DFT results

crystal	space group	case	theory	average distance from Lu to its 8 nearest neighbors [Å]
orthorhombic SrYLuH8	Pmmm, No. 47	1/1 superlattice	r2SCAN meta-GGA	2.167